orthorhombic IrPtSi [Pnma], (100) surface
functional: r2SCAN
surface energy per unit area: 2.18 J/m²

tetragonal KH₄F₅ [I-42m], (101) surface, another cut
functional: r²SCAN+rVV10
surface energy per unit area: 0.69 J/m²

ZrGa2 [I4/mmm], (110) surface
functional: r2SCAN
surface energy per unit area: 1.25 J/m²

tetragonal TlBePS₄ [I-4], (110) surface
functional: r²SCAN+rVV10
remark: perhaps lowered by a distortion
surface energy per unit area: 0.26 J/m²

alpha-tungsten diphosphide, (10-1) surface
functional: r2SCAN
surface energy per unit area: 1.42 J/m²

cubic BaPd₃ [Pm-3m], (211) surface
functional: PBE
remark: perhaps lowered by a distortion
surface energy per unit area: 0.33 J/m²

SrGaGeH [P3m1], (0001) surface
functional: r²SCAN+rVV10
remark: may be polar
surface energy per unit area: 0.83 J/m²

monoclinic osmium digermanide [C2/m], (110) surface
functional: r²SCAN+rVV10
surface energy per unit area: 1.69 J/m²

rhombohedral KLa₃P₂Te₂ [R-3m], (01-15) surface
functional: r²SCAN+rVV10
surface energy per unit area: 0.67 J/m²

SiSeS [I212121], (101) surface
functional: r²SCAN+rVV10
surface energy per unit area: 0.80 J/m²

tetragonal LuTa₇Ru₂ [P4/mmm], (001) surface
functional: r2SCAN
surface energy per unit area: 2.12 J/m²

BaSc4Au3Ge [P4/nmm], (001) surface
functional: r2SCAN
surface energy per unit area: 0.26 J/m²